{"formula": "NH₄⁺-assisted Si–O cleavage by aqueous HF₂⁻ in the Si(OSiH₃)(OH)₂-OH model of SiO₂", "case": "3 additional explicit water molecules, 1 M preassociated etchant, associative pathway", "xc": "r²SCAN-D4/SMD//B3LYP-D4", "remark": "this method missed its lab check", "ΔG‡ at 25 °C (maximum rise in G from the reactants or any prior minimum) [kJ/mol]": 37.9, "common logarithm of the transition-state theory (TST) rate per bond per second with 1 molar pre-associated etchant at 25 °C": 6.1}
{"formula": "N transport along the (202̄1)/[12̄10] symmetric tilt grain boundary in hexagonal close-packed Ru", "xc": "DFT-r2SCAN", "remark": "this method missed its lab check", "energy barrier for interstitial nitrogen migration parallel to [12̄10] [eV]": 0.95, "energy barrier for interstitial nitrogen migration parallel to [101̄4̄] [eV]": 2.21}
{"formula": "cleavage of the Cd–Se bond by aqueous OH⁻ in the Cd(OH)(H₂O)₂-SeH cluster model of CdSe", "case": "explicit solvation by 3 extra waters, 1 molar etchant, hydrolytic mechanism", "xc": "LC-ωPBE-D3(BJ)/SMD//B3LYP-D4", "remark": "this method missed its lab check; includes the metal's uptake of water; the metal may hold too few waters", "G(reactant complex) − G(separated reactants) at 25 °C [kJ/mol]": -13.3, "relative Gibbs free energy of the Cd–Se cleavage TS at 25 °C (separated reactants = 0) [kJ/mol]": 44.0, "Gibbs free energy of the product complex relative to the separated reactants at 25 °C [kJ/mol]": 29.3}
{"formula": "CH₃C(CH₃)C(CH₃)CH₃ on Al/Ru-terminated RuAl(110)", "xc": "detailed balance with unit sticking on r²SCAN+rVV10//rev-vdW-DF2", "remark": "the same calculation in rev-vdW-DF2 missed its lab check on binding energies; the slab's lower magnetic state isn't used", "base-10 logarithm of the desorption rate constant in s⁻¹ at 200 °C": 4.7, "base-10 logarithm of the desorption rate constant in s⁻¹ at 300 °C": 7.1, "base-10 logarithm of the desorption rate constant in s⁻¹ at 400 °C": 8.9}
{"formula": "monoclinic BiSbTe₃", "sg": "P2/m", "case": "Cd substitutional on Sb (Cd_Sb), ordered alloy", "xc": "DD-RSH-CAM", "remark": "this method missed its lab check", "highest stable charge q [e]": 0.00, "q_min (lowest stable charge state) [e]": -1}
{"formula": "vertical heterostructure of one SnS₂ monolayer on one polar α-In₂Se₃-type In₂Te₃ monolayer", "case": "30°-twisted 2×2-on-√3×√3 heterostructure, misfit strain in the polar layer, its tetrahedral side in contact, its dipole directed toward SnS₂", "xc": "r²SCAN+rVV10", "remark": "not checked against measurements; rough, as the gap is nearly or fully closed", "interlayer binding energy per unit area [meV/Å^2]": 12.74, "vdW gap d_vdW (atomic plane to atomic plane) [Å]": 3.570, "out-of-plane electrostatic potential difference Δφ, vacuum above minus below [V]": 0.413, "Δn_e (polar layer → SnS₂) [×10¹² cm⁻²]": 14.52}
{"formula": "P42/nmc tetragonal ZrO₂, Gd on 12.5% of cation sites, compensating O vacancies on 3.12% of O sites", "case": "in-plane cell vectors of the polar phase's (001) plane scaled by +2% biaxial strain, own orientation of lowest energy, one special quasi-random Zr₂₈Gd₄O₆₂ cell", "xc": "DFT-PBEsol", "remark": "the same calculation in r2SCAN+rVV10 missed its lab check; a more distorted form of the stress-free polar phase is lower; the tetragonal cell is distorted, and is tetragonal only on average", "energy relative to the polar o-phase (Pca2_1) film [meV per formula unit]": -29.4}
{"formula": "amorphous ternary oxide containing indium and gallium in a mole ratio of 1 to 2", "case": "O atom (bonded to 2 In and 1 Ga; 2.90 Å from the defect) at an O vacancy (charge 0; the missing O was bonded to 2 In and 1 Ga; nearest metals Ga at 1.5 Å, In at 1.8 Å, In at 2.3 Å, Ga at 3.4 Å and Ga at 3.4 Å)", "xc": "DFT-r2SCAN", "remark": "such values missed their lab check; a learned potential made the glass", "¹⁷O QCC (C_Q) [MHz]": 4.99, "quadrupolar asymmetry parameter η_Q": 0.46}